rev-vdW-DF2 gives (CH3)3CNH(ads) on TaSi2(10-12) with Si termination (remark: this method missed its lab check) a formation energy taking CH4(g), NH3(g) and H2(g) as reference states of 1.11 eV.
LAK on r2SCAN geometries gives an In atom (bonded to 4 O and 1 H; to 5 O without the defect; 2.26 Å from the defect) at an O vacancy holding one H (charge -1; as H on metal; the missing O was bonded to 2 In, 1 Ga and 1 Zn; nearest metals Zn at 1.6 Å, Ga at 2.2 Å, In at 2.4 Å, Ga at 3.1 Å and In at 3.3 Å) in amorphous InGaZnO4 (a-InGaZnO4) (remark: such values missed their lab check, which had only other elements; a learned potential made the glass; metals trap two of the electrons, and in HSE06 such forms are almost never as stable as charge +1) a ¹¹⁵In quadrupolar coupling constant C_Q of 201 MHz.
ωB97M-V//ωB97X-D3(BJ) predicts that the gas-phase dissociation SbHF⁻ → SbF⁻ + H (remark: not checked against measurements) has a reaction energy for dissociation at 0 K of 2.64 eV.
DFT-r2SCAN gives tellurium replacing silicon at the Shockley partial of 90° character in elemental silicon in Fd-3m (Burgers vector 1/6⟨112⟩, line along ⟨110⟩, glide plane (111), core structure: glide set, with the double-period reconstruction, one defect per 15.4 Å of line) (remark: this method missed its lab check) a segregation energy to the dislocation with EF at VBM + 0.07 eV, sign chosen so that positive means attraction of 0.41 eV and a segregation energy to the dislocation with EF at VBM + 0.59 eV, sign chosen so that positive means attraction of 0.93 eV.
HSE06 on r2SCAN geometries predicts that an O atom (bonded to 2 In and 1 Ga at 1.81 to 2.19 Å) in In-Ga-O in the amorphous phase (In:Ga at. ratio 2:1) (defect-free, melt-quenched sample 2) (remark: such values missed their lab check; a learned potential made the glass) has a NQCC C_Q for ¹⁷O of 6.39 MHz.
r2SCAN+rVV10 predicts that a zero-bias junction of FE ZrO2(111) (Pca2_1) with N-terminated MoN(0001) on both sides (sharp-interface monodomain model, 6 cation planes, MoN (NiAs prototype) strained to the film's in-plane cell, cubic fluorite reference for P) (remark: this method missed its lab check; an electrode reconstructed; includes any change in the interface's bonding) has a change in electron Schottky barrier height on polarization reversal (P away from minus toward the electrode) of 0.31 eV, a change in electron Schottky barrier height on polarization reversal, scaled to a thick film (P away from minus toward the electrode) of 0.40 eV and an eff. screening length of 0.056 Å.
TASK gives L12 scandium trialuminide in Pm-3m (remark: not checked against measurements) a ballistic conductance per unit area across the (001) plane of 0.568 ×10¹⁵ S/m², a ballistic conductance per unit area across the (110) plane of 0.558 ×10¹⁵ S/m², a ballistic conductance per unit area across the (111) plane of 0.532 ×10¹⁵ S/m² and a ballistic conductance per area, mean over all planes of 0.556 ×10¹⁵ S/m².
HISS gives an O vacancy near the interface of amorphous Hf0.5Zr0.5O2 on amorphous SiO2 (3.1 Å into the amorphous SiO2 from interface 1, at a site bonded to 2 Si, Fermi level at the VBM of amorphous Hf0.5Zr0.5O2, against O2 molecules) (remark: one site in one model; not checked against measurements) a formation energy (q = 0) of 6.45 eV.
PBEsol + transition-state theory with r2SCAN vibrations predicts that the Si adatom on Ni/Si-terminated fluorite NiSi2(331) (ideal bulk truncation, energetically most favorable termination) (remark: the same calculation in r2SCAN missed its lab check on pure metals' adatoms; which defect holds an off-stoichiometry is unsure; this ideal face wouldn't be stable in equilibrium) has a log10 surface mass diffusivity δD [cm³/s], stoichiometric crystal, [-110] direction, 100 °C of -22.3, a log10 surface mass diffusivity δD [cm³/s], stoichiometric crystal, [-110] direction, 300 °C of -18.0 and a log10 surface mass diffusivity δD [cm³/s], stoichiometric crystal, [-110] direction, 400 °C of -16.8.
DFT-PBEsol gives LaIrIn5 in P4/mmm (r2SCAN structure) a ρλ along the a axis at constant λ of 15.6 ×10⁻¹⁶ Ω m², a ρ₀λ product along c (constant mean free path approximation) of 23.5 ×10⁻¹⁶ Ω m² and a ρλ product (constant mean free path, from the direction-averaged conductivity) of 17.6 ×10⁻¹⁶ Ω m².
r2SCAN+rVV10 gives wurtzite Al0.75Sc0.25N with Mg on 2.08% of the cation sites and Zr on 2.08% of the cation sites (stress-free, one quasi-random Al34Sc12ZrMgN48 cell) a static relative permittivity εr normal to c at constant strain of 9.24 and a static dielectric constant along c at fixed strain of 12.32.
r2SCAN+rVV10//rev-vdW-DF2 gives the CH3NC(CH2)O + O → CH3NC(CH)O + OH reaction with all species adsorbed on Ru(10-11) (remark: not checked against measurements) a reaction energy for separately adsorbed reactants and products of 0.45 eV.
HSE06 on r2SCAN geometries predicts that an O atom (bonded to 3 In and 1 Zn; 2.79 Å from the defect) at interstitial H (charge -1; as a hydroxyl; nearest metals In at 2.4 Å, In at 2.6 Å, Zn at 2.6 Å, In at 2.6 Å and In at 3.3 Å) in amorphous In-Ga-Zn oxide (In:Ga:Zn = 2:1:1) (remark: such values missed their lab check; a learned potential made the glass; it may ionize in a larger cell; metals trap two of the electrons, and in HSE06 such forms are almost never as stable as charge +1) has a NQCC C_Q for ¹⁷O of 4.17 MHz.
rev-vdW-DF2//r2SCAN+rVV10 gives aniline adsorbed on bare (110) face of copper (supercell area of 1.08 nm²) (remark: this method missed its lab check on desorption) an energy change on adsorption of the intact molecule (negative if bound) of -1.22 eV.
harmonic transition-state theory on rev-vdW-DF2 gives the reaction CCN* → C2* + N* on Al/Rh-terminated RhAl(110) (remark: this method missed its lab check on barriers) a base-10 logarithm of the forward reaction rate constant in s⁻¹ at 200 °C of -8.1, a base-10 logarithm of the forward reaction rate constant in s⁻¹ at 300 °C of -4.5, a base-10 logarithm of the forward reaction rate constant in s⁻¹ at 400 °C of -2.1 and a 300 °C reverse rate constant per site at unit coverages, log10(k/s⁻¹) of -4.8.
DFT-r2SCAN gives an O atom (bonded to 2 Ga and 1 Zn; 3.84 Å from the defect) at an O vacancy holding two H (charge 0; as two H on metals; the missing O was bonded to 2 Ga and 1 Zn; nearest metals Ga at 1.8 Å, Zn at 1.9 Å, Ga at 2.2 Å, Zn at 3.2 Å and Ga at 3.2 Å) in amorphous Ga-Zn oxide (Ga:Zn = 1:1) (remark: such values missed their lab check; a learned potential made the glass; the sign means little, as η is near 1) a NQCC C_Q for ¹⁷O of -3.42 MHz and a quadrupolar asymmetry parameter ηQ of 0.90.